| compound | theory | remark | result |
|---|---|---|---|
| amorphous Hf65Ta23La12 oxide | r2SCAN with HSE06's shift | a learned potential made the glass | theoretical optical band gap (Tauc) 5.022 eV; n (λ = 633 nm) 2.087 |
| amorphous Sb26Te53Se21 | r2SCAN with HSE06's shift | a learned potential made the glass; this method failed a lab check: Tauc gap, between like materials | theoretical optical band gap (Tauc) 0.666 eV |
| GeSbSe glass (atomic ratio Ge:Sb:Se = 10:35:55) | r2SCAN with HSE06's shift | a learned potential made the glass; this method failed a lab check: Tauc gap, between like materials | theoretical optical band gap (Tauc) 1.118 eV |
| Sn–Mg–Zr–Zn–O glass (16 at.% Sn, 11.5 at.% Mg, 7.6 at.% Zr, 3.1 at.% Zn and 61.8 at.% O) | r2SCAN with HSE06's shift | a learned potential made the glass | theoretical optical band gap (Tauc) 3.493 eV; n (λ = 633 nm) 1.987 |
| La–Si–O glass (31.2 at.% La, 7.3 at.% Si and 61.5 at.% O) | r2SCAN with HSE06's shift | a learned potential made the glass | theoretical optical band gap (Tauc) 5.230 eV; n (λ = 633 nm) 1.998 |
| amorphous Al67B17Ge16 oxide | r2SCAN with HSE06's shift | a learned potential made the glass | theoretical optical band gap (Tauc) 5.127 eV; n (λ = 633 nm) 1.673 |
| Al–Ca–Ge–Si–O glass (19.3 at.% Al, 8.3 at.% Ca, 6.3 at.% Ge, 5.5 at.% Si and 60.7 at.% O) | r2SCAN with HSE06's shift | a learned potential made the glass | theoretical optical band gap (Tauc) 5.312 eV; n (λ = 633 nm) 1.657 |
| Hf–Lu–Zr–Ta–O glass (21.4 at.% Hf, 6.5 at.% Lu, 3.4 at.% Zr, 2.7 at.% Ta and 66 at.% O) | r2SCAN with HSE06's shift | a learned potential made the glass | theoretical optical band gap (Tauc) 5.186 eV; n (λ = 633 nm) 2.077 |